Computed values

We ran r²SCAN+rVV10 on a vertical SrFI/Bi2Te2Se heterostructure of monolayers and found that its interface binding energy is 10.3 meV/Å^2, its interlayer distance is 3.83 Å and its interface dipole energy is -0.0960 eV.